At the LDA level, VNi3 (space group I4/mmm, no. 139) (lattice fixed to that of NbNi3) shows a density of states within about 0.2 eV of the Fermi level of 0.724 states/eV per atom, a mean Fermi velocity of 2.578 10⁵ m/s and a largest spin moment on one atom of 0.000 μB.
At the PBEsol level, Ni3Sn2P2 (space group R-3m, no. 166) shows a density of states within about 0.2 eV of the Fermi level of 0.582 states/eV per atom, a shear modulus (Hill average) of 41.95 GPa, a Young's modulus (Hill average) of 112.5 GPa, an elastic constant C11 of 167.6 GPa, an elastic constant C12 of 95.43 GPa and an elastic constant C13 of 85.69 GPa.
At the PBE+D3(BJ) level, white tin (Sn) (+2.4% (001) biaxial strain) shows a density of states within about 0.2 eV of the Fermi level of 0.492 states/eV per atom, a mean Fermi velocity of 12.83 10⁵ m/s, a Drude plasma energy (mean over directions) of 9.142 eV, a Drude plasma energy (in the basal plane) of 9.431 eV, a Drude plasma energy (along c) of 8.534 eV and a resistivity times mean free path, ρλ (mean over directions) of 8.118 10⁻¹⁶ Ω m².
At the PBE+D3 level, BP (space group Fm-3m, no. 225) shows a density of states within about 0.2 eV of the Fermi level of 0.380 states/eV per atom, a mean Fermi velocity of 10.95 10⁵ m/s and an energy relative to the zinc blende structure of 1044 meV/atom.